InGeTe (R-3m, rhombohedral)
functional: HSE06 with spin-orbit coupling
HSE06 band gap reduction due to spin-orbit coupling: 0.00 eV
HSE06 gap w/o SOC: 0.00 eV

defect chalcopyrite ZnGa2Se4 (I-4), light: 520, lifetime: 1, gap: HSE06, bands: semilocal, shift: -0.19
functional: HSE06, with r2SCAN's spin-orbit correction and a shift set by hand
remark: with an input set by hand
calculated band gap E_g in the photovoltaic cell: 2.17 eV
experiment: band gap 2.2 eV (defect chalcopyrite, 298 K, approximate)

Li2VMo3N6 (Cm, monoclinic)
functional: DFT (PBEsol)
magnetic moment per atom: 0.08 Bohr magnetons per atom

Mg3Ga2N4 (P42/n)
functional: r2SCAN meta-GGA
crystal density: 3.99 g/cm³
energy of cohesion: 4.06 eV per atom

Co2ZnSi (P4/mmm, tetragonal)
functional: r2SCAN meta-GGA
K_0: 200 GPa

Fe2Ta4O13 (C2/c)
functional: r2SCAN meta-GGA
magnetic moment per atom: 0.00 Bohr magnetons per atom

CTeO5 (P-1, triclinic)
functional: r2SCAN+rVV10
E_form: -1.12 eV per atom

IrTaNbO7 (Cm)
functional: r2SCAN+rVV10
maximum atomic magnetic moment μ_max: 0.25 μ_B
spontaneous magnetization: 0.01 T
absolute spin polarisation at the Fermi level: 25 %
energy of the lowest non-ferromagnetic order relative to the ferromagnetic state: -7 meV per magnetic atom

ordered Ba0.5Sr0.5Br2 (P2_1/m, monoclinic)
functional: r2SCAN meta-GGA
E_form: -2.48 eV per atom

Li5SbTe (I4_1md, tetragonal)
functional: r2SCAN+rVV10
K_0: 30 GPa

Sc2MoO5 (P2_1/c, monoclinic)
functional: r2SCAN meta-GGA
crystal density: 4.87 g/cm³
E_hull (compound itself excluded from the hull): 46 meV per atom
energy of cohesion: 6.64 eV per atom
DOS at E_F: 0.05 per eV per atom

orthorhombic SnWO4
functional: derived from DFT (r2SCAN)
band gap of the r2SCAN starting point for G0W0: 1.79 eV

Ni9Ge(001) (P4/m, tetragonal)
functional: r2SCAN meta-GGA
surface formation energy: 2.34 J m-2

Cd3Ni2SnO7 (R-3m, rhombohedral), start: HSE06
functional: DFT (HSE06)
HSE06 starting-point band gap for G0W0: 1.69 eV

MgGe2Bi2 (P3, trigonal)
functional: r2SCAN+rVV10
E_form: -0.01 eV per atom

Tl6Ba6Hf4IrTa7O36 (R-3m, rhombohedral)
functional: HSE06 hybrid DFT
calculated smallest valence-to-conduction band separation at the same k-point: 3.02 eV

ZrOSe (P4/nmm, tetragonal)
functional: vdW-DF-cx
E_form: -2.48 eV per atom

Bi2UO6 (C2/m, monoclinic)
functional: r2SCAN meta-GGA
volume: 14.7 Å³ per atom

CsCuTe4 (P2_13, cubic)
functional: r2SCAN+rVV10
crystal density: 4.70 g/cm³
E_hull (compound itself excluded from the hull): 102 meV per atom
energy of cohesion: 2.81 eV per atom

RbBC8 (P-62m, hexagonal)
functional: r2SCAN+rVV10
E_form: -0.09 eV per atom

Ti2Se3 (R-3, rhombohedral)
functional: r2SCAN meta-GGA
crystal density: 4.93 g/cm³
energy of cohesion: 4.66 eV per atom

Ag2HfGeO5 (Pna2_1, orthorhombic)
functional: r2SCAN meta-GGA
E_form: -1.89 eV per atom

CsRb3CaCr3Br6Cl6 (P4mm)
functional: r2SCAN+rVV10
calculated energy gap: 0.00 eV

Ba2SbI(10-17) (R-3m, rhombohedral)
functional: r2SCAN meta-GGA
surface formation energy: 0.31 J m-2